Crystal; Case; Functional; new Sn-H bond length in the product [Å]
Si(100)(2×1) with two H atoms per dimer (one on each Si); "etch step (*Si)2(*SiH)SnH + H(g) → (*Si)2SnH2 + *SiH• (H• breaking the Sn-Si dimer bond, from the Sn side; Sn in place of the reacting Si atom), 1.18 nm² cell"; r²SCAN+rVV10; 1.72